Simulation summary

We ran DFT (r2SCAN) on GeNi6Si2(30-32) surface in P-62m (spin-paired calculation) and found that its WF is 4.79 eV.

When IrZnGa2 in P42/mnm is calculated with hybrid DFT (HSE06), the net spin moment is 0.00 Bohr magnetons per atom.

When GeO3Tl2 in P2_12_12_1 is calculated with DFT (r2SCAN), the ΔEf is -1.28 eV atom⁻¹.

When tetragonal Nb3Si(210) surface is calculated with DFT (r2SCAN), the WF is 3.96 eV.

When AgBa6S5 in P-3m1 is calculated with DFT (PBEsol), the V/N is 32.6 Å^3/atom.

We ran DFT (r2SCAN) on Ni16Sb2Sn14Zr15 in I-42m and found that its V/N is 19.4 Å^3/atom.

We ran DFT (r2SCAN) on C9NaNb2Ta7 in P2/m and found that its mass density is 11.68 g cm⁻³, its decomposition energy ΔEd (compound minus competing phases) is 99 meV per atom, its energy of cohesion is 7.82 eV atom⁻¹ and its Fermi-level density of states is 0.27 per eV per atom.

We ran DFT (r2SCAN) on Al2CoO6V in R3 and found that its ΔEf is -2.63 eV atom⁻¹.

We ran DFT (r2SCAN) on NaB4P5 in P-4m2 and found that its ΔEf is -0.43 eV atom⁻¹.

We ran the study of adsorption in HSE06+D4 (starting from r²SCAN's structures) on InNaO6Si2 pyroxene(110) surface (slab: large) and found that its OH adsorption energy (HSE06+D4) is 1.87 eV.

When GaGd3O(110) surface in Pm-3m is calculated with DFT (r2SCAN), the surface energy σ is 1.08 J/m2.

We ran DFT (r2SCAN) on orthorhombic BMn2(101) surface and found that its surface energy σ is 2.57 J/m2.

When As4O8 in C2/c is calculated with r²SCAN+rVV10, the bulk modulus is 20 GPa.

When C6Nb12Si5Sn(0001) surface in P-62m is calculated with DFT (r2SCAN), the surface energy σ is 1.87 J/m2.

We ran DFT (r2SCAN) on B2LaRu3(10-11) surface in P6/mmm and found that its WF is 3.48 eV.

We ran DFT (r2SCAN) on the (121) surface of Tl2Ir2O7 in Imma and found that its surface energy σ is 1.16 J/m2.